Simulation summary

Q: What does HSE06+D3 give for In₂GeSe (I4̄2d, #122)?
A: The formation energy is -0.25 eV per atom.

Task: estimate the r²SCAN result for rock-salt ZrN (Fm-3m).
Answer: formation energy -1.94 eV per atom
As measured, it has a formation enthalpy of -365.3 kJ/mol (298.15 K).

Q: What does r2SCANh give for CaAg8Cd3Zn12Ga8S32 (P1)?
A: The formation energy is -0.86 eV per atom.

Task: estimate the r²SCAN result for CoFeTiSi (F4̄3m, #216).
Answer: formation energy -0.57 eV per atom